- Hg0.0625Zn0.9375S0.4375Se0.5625/Al0.375Ga0.625As heterojunction (substrate: Ge(110)): HSE06 + spin-orbit coupling (remark: this method failed a lab check: barrier for electrons) conduction-band offset (Al0.375Ga0.625As minus Hg0.0625Zn0.9375S0.4375Se0.5625) 0.498 eV
- strontium zirconate/yttrium indium oxide heterojunction (substrate: SrZrO3(001)): a dielectric-dependent hybrid + spin-orbit coupling (remark: this method failed a lab check: barrier for electrons) conduction-band offset (YInO3 minus SrZrO3) -0.595 eV
- In0.375Al0.625N/Al0.5625Ga0.4375N heterojunction (substrate: GaN(0001)): HSE06 + spin-orbit coupling conduction-band offset (Al0.5625Ga0.4375N minus In0.375Al0.625N) 1.085 eV, calculated band gap Eg of In0.375Al0.625N 2.795 eV, calculated band gap Eg of Al0.5625Ga0.4375N 4.217 eV
- silicon/Si0.8125Ge0.1875 heterojunction (substrate: Si(001)): HSE06 + spin-orbit coupling conduction-band offset (Si0.8125Ge0.1875 minus Si) 0.055 eV, valence-band offset (Si minus Si0.8125Ge0.1875) -0.197 eV, calculated band gap Eg of Si 1.123 eV, calculated band gap Eg of Si0.8125Ge0.1875 0.980 eV
- GaAs0.3125Sb0.6875/AlAs0.4375Sb0.5625 heterojunction (substrate: InP(001)): HSE06 + spin-orbit coupling conduction-band offset (AlAs0.4375Sb0.5625 minus GaAs0.3125Sb0.6875) 0.250 eV, valence-band offset (GaAs0.3125Sb0.6875 minus AlAs0.4375Sb0.5625) 0.578 eV, calculated band gap Eg of GaAs0.3125Sb0.6875 0.652 eV, calculated band gap Eg of AlAs0.4375Sb0.5625 1.480 eV
- β-AlIn0.5Ga0.5O3/β-Ga2O3 heterojunction (substrate: β-Ga2O3(001)): a dielectric-dependent hybrid + spin-orbit coupling conduction-band offset (β-Ga2O3 minus β-AlIn0.5Ga0.5O3) -0.167 eV, calculated band gap Eg of β-AlIn0.5Ga0.5O3 5.142 eV, calculated band gap Eg of β-Ga2O3 5.041 eV
- Al0.625Ga0.375As0.875P0.125/GaAs on GaAs(001): HSE06 + spin-orbit coupling conduction-band offset (GaAs minus Al0.625Ga0.375As0.875P0.125) -0.237 eV, valence-band offset (Al0.625Ga0.375As0.875P0.125 minus GaAs) -0.407 eV, calculated band gap Eg of Al0.625Ga0.375As0.875P0.125 1.949 eV, calculated band gap Eg of GaAs 1.304 eV
- Hg0.125Mg0.875S/Ge0.96875Sn0.03125 heterojunction (substrate: Ge(110)): HSE06 + spin-orbit coupling (remark: this method failed a lab check: barrier for electrons) conduction-band offset (Ge0.96875Sn0.03125 minus Hg0.125Mg0.875S) -0.132 eV
- aluminum phosphide/GaAs0.625P0.375 heterojunction (substrate: GaAs(110)): HSE06 + spin-orbit coupling conduction-band offset (GaAs0.625P0.375 minus AlP) 0.300 eV, valence-band offset (AlP minus GaAs0.625P0.375) -0.800 eV, calculated band gap Eg of AlP 2.049 eV, calculated band gap Eg of GaAs0.625P0.375 1.548 eV
- CdSe0.5Te0.5/CdS0.1875Se0.0625Te0.75 on MgTe(110): HSE06 + spin-orbit coupling conduction-band offset (CdS0.1875Se0.0625Te0.75 minus CdSe0.5Te0.5) 0.143 eV, valence-band offset (CdSe0.5Te0.5 minus CdS0.1875Se0.0625Te0.75) -0.099 eV, calculated band gap Eg of CdSe0.5Te0.5 1.037 eV, calculated band gap Eg of CdS0.1875Se0.0625Te0.75 1.081 eV
- In0.3125Al0.4375Ga0.25As/Al0.875Ga0.125As heterojunction (substrate: GaAs(001)): HSE06 + spin-orbit coupling conduction-band offset (Al0.875Ga0.125As minus In0.3125Al0.4375Ga0.25As) 0.044 eV, valence-band offset (In0.3125Al0.4375Ga0.25As minus Al0.875Ga0.125As) 0.383 eV, calculated band gap Eg of In0.3125Al0.4375Ga0.25As 1.537 eV, calculated band gap Eg of Al0.875Ga0.125As 1.965 eV
- indium phosphide/Hg0.3125Zn0.5Mg0.1875S0.5625Te0.4375 heterojunction (substrate: InP(110)): HSE06 + spin-orbit coupling (remark: this method failed a lab check: barrier for electrons) conduction-band offset (Hg0.3125Zn0.5Mg0.1875S0.5625Te0.4375 minus InP) -0.109 eV
- Ca0.5Pb0.5ZrO3/lead hafnate heterojunction (substrate: Ca0.5Pb0.5ZrO3(001)): a dielectric-dependent hybrid + spin-orbit coupling (remark: this method failed a lab check: barrier for electrons) conduction-band offset (PbHfO3 minus Ca0.5Pb0.5ZrO3) -1.015 eV
- In0.625Al0.375Sb/Hg0.125Zn0.125Mg0.75Te heterojunction (substrate: InSb(110)): HSE06 + spin-orbit coupling (remark: this method failed a lab check: barrier for electrons) conduction-band offset (Hg0.125Zn0.125Mg0.75Te minus In0.625Al0.375Sb) 0.621 eV
- AlAs0.875P0.125/AlAs0.875Sb0.125 heterojunction (substrate: GaAs(001)): HSE06 + spin-orbit coupling conduction-band offset (AlAs0.875Sb0.125 minus AlAs0.875P0.125) 0.001 eV, valence-band offset (AlAs0.875P0.125 minus AlAs0.875Sb0.125) -0.351 eV, calculated band gap Eg of AlAs0.875P0.125 1.974 eV, calculated band gap Eg of AlAs0.875Sb0.125 1.624 eV
- Al0.3125Ga0.6875As0.25P0.75/aluminum phosphide heterojunction (substrate: AlP(001)): HSE06 + spin-orbit coupling conduction-band offset (AlP minus Al0.3125Ga0.6875As0.25P0.75) -0.419 eV, valence-band offset (Al0.3125Ga0.6875As0.25P0.75 minus AlP) 0.620 eV, calculated band gap Eg of Al0.3125Ga0.6875As0.25P0.75 2.048 eV, calculated band gap Eg of AlP 2.250 eV
- Si0.125Ge0.875/Al0.125Ga0.875As on Ge(110): HSE06 + spin-orbit coupling (remark: this method failed a lab check: barrier for electrons) conduction-band offset (Al0.125Ga0.875As minus Si0.125Ge0.875) 0.080 eV
- In0.875Ga0.125As/In0.75Al0.25As heterojunction (substrate: InP(001)): HSE06 + spin-orbit coupling conduction-band offset (In0.75Al0.25As minus In0.875Ga0.125As) 0.340 eV, valence-band offset (In0.875Ga0.125As minus In0.75Al0.25As) 0.169 eV, calculated band gap Eg of In0.875Ga0.125As 0.369 eV, calculated band gap Eg of In0.75Al0.25As 0.878 eV
- In0.875Al0.125As0.3125Sb0.6875/Cd0.3125Mg0.6875S0.125Te0.875 heterojunction (substrate: MgS0.1875Te0.8125(110)): HSE06 + spin-orbit coupling (remark: this method failed a lab check: barrier for electrons) conduction-band offset (Cd0.3125Mg0.6875S0.125Te0.875 minus In0.875Al0.125As0.3125Sb0.6875) 0.983 eV
- Sr0.5Pb0.5TiO3/YLuO3 heterojunction (substrate: KTaO3(001)): a dielectric-dependent hybrid + spin-orbit coupling (remark: this method failed a lab check: barrier for electrons) conduction-band offset (YLuO3 minus Sr0.5Pb0.5TiO3) 3.052 eV
- strontium stannate/strontium titanate heterojunction (substrate: KTaO3(001)): a dielectric-dependent hybrid + spin-orbit coupling (remark: this method failed a lab check: barrier for electrons) conduction-band offset (SrTiO3 minus SrSnO3) -0.103 eV
- In0.375Al0.625As/In0.5Ga0.5As0.375P0.625 heterojunction (substrate: InP(001)): HSE06 + spin-orbit coupling conduction-band offset (In0.5Ga0.5As0.375P0.625 minus In0.375Al0.625As) -0.379 eV, valence-band offset (In0.375Al0.625As minus In0.5Ga0.5As0.375P0.625) -0.131 eV, calculated band gap Eg of In0.375Al0.625As 1.611 eV, calculated band gap Eg of In0.5Ga0.5As0.375P0.625 1.100 eV
- CaSnO3/KTaO3 on Sr0.5Pb0.5TiO3(001): a dielectric-dependent hybrid + spin-orbit coupling (remark: this method failed a lab check: barrier for electrons) conduction-band offset (KTaO3 minus CaSnO3) -0.744 eV
- PbHf0.5Ti0.5O3/strontium titanate heterojunction (substrate: SrTiO3(001)): a dielectric-dependent hybrid + spin-orbit coupling (remark: this method failed a lab check: barrier for electrons) conduction-band offset (SrTiO3 minus PbHf0.5Ti0.5O3) -0.505 eV